First-principles data

When BaSrCuAsO [Cm, monoclinic] is calculated with SevenNet-0+D3(BJ) (machine-learned potential) (remark: doubtful: a label or description may not fit the structure that was computed), the energy relative to the Pm order with 57% unlike pairs is 8.005 meV/atom.